Simulation summary

formula & space group & case & functional & computed band gap [eV] \\
\hline
Pd$_{3}$Si & Pm-3m, No. 221 & - & DFT (r2SCAN) & 0.0 \\
Na2ScRuO6 & P4/mmm & P4/mmm order with 33% unlike pairs & rev-vdW-DF2 & 0.0 \\
Na$_{2}$MnSnSe$_{4}$ & I-4, No. 82 & - & vdW-DF-cx & 0.8 \\
DyZnSi & P-6m2, No. 187 & - & WC & 0.0 \\